crystal & case & functional & remark & result \\
\hline
4H-SiC & Ti_Si-V_Si, hk configuration on the Si sublattice, M = 2 μB (q = 0) and 3 μB (q = -1), metastable geometry in the 0 charge state & DD-r2SCAN & the same atoms are lower as another defect; may be a broken-symmetry spin state; the spin is unsure; the pair isn't bound at some charges; such values missed their lab check & PL FWHM (0 K, electron capture, initial charge 0) 0.33 eV; free-to-bound emission linewidth at 0 K (hole capture in charge state -1) 0.35 eV \\
diamond cubic Si & N_Si-Niᵢ, net magnetization 0 μB (q = +1), 1 μB (q = 0), metastable geometry for q = 0 & HISS & a lower electronic state was found; such values missed their lab check & PL FWHM (0 K, electron capture, initial charge +1) 0.14 eV \\